Simulation summary

r²SCAN run on 3R-niobium diselenide, -0.5% [112̄0] uniaxial strain finished: density of states N(E) averaged over approximately EF ± 0.2 eV = 0.911 states/eV per atom, average vF = 2.368 10⁵ m/s